Computed values

clean (110)-oriented InP surface, reaction AsH2C(CH3)3(g) → AsHC(CH3)3* + H* (dissociative adsorption; AsHC(CH3)3 goes to the In atom and H to the P atom) at two bonded surface atoms (bare In and bare P), slab area 1.47 nm² per cell; r2SCAN+rVV10 (remark: charges from the smooth valence density); Bader partial charge q of the P reaction center in the transition state -0.76 e; Bader partial charge q of the In reaction center in the transition state 0.85 e; Bader partial charge q of the As reaction center in the transition state 0.28 e; Bader partial charge q of the H reaction center in the transition state 0.00 e